a-InGaZnO4 (cooling rate 270 K/ps), O atom (bonded to 1 In and 3 Zn at 1.89 to 2.23 Å), melt-quench model no. 1, without defects; r2SCAN (remark: such values missed their lab check; a learned potential made the glass); C_Q (e²qQ/h) of ¹⁷O 2.11 MHz; asymmetry η_Q of the quadrupole coupling tensor 0.49